We ran PBEsol on HSE06 geometries on a defect pair of a substitutional beryllium impurity at the silicon site and a substitutional sulfur impurity at the carbon site (Be_Si–S_C) in 4H-SiC (4H polytype, charge +1, spin 1/2, on the hexagonal site of Si and the quasi-cubic site of C, about C1 symmetry, nucleus: C with 4 Si at 1.88 to 1.89 Å, 2.98 Å from the atom with the most spin) and found that its isotropic HFCC for ¹³C is 4.70 MHz, its ¹³C anisotropic hyperfine parameter b (A∥ = a + 2b) is 4.84 MHz and its net unpaired spin inside the atomic Voronoi polyhedron is 0.044 electrons.
When a substitutional beryllium atom (Be_C) in cubic C [Fd-3m, cubic] (charge -1, spin 1/2, about C3v symmetry, nucleus: C with 4 C at 1.53 to 1.55 Å, 2.41 Å from the atom with the most spin, mean of 3 alike) is calculated with DD-PBE0 on HSE06 geometries, the isotropic HFCC for ¹³C is 22.8 MHz, the ¹³C anisotropic hyperfine parameter b (A∥ = a + 2b) is 5.13 MHz and the net unpaired spin inside the atomic Voronoi polyhedron is 0.037 electrons.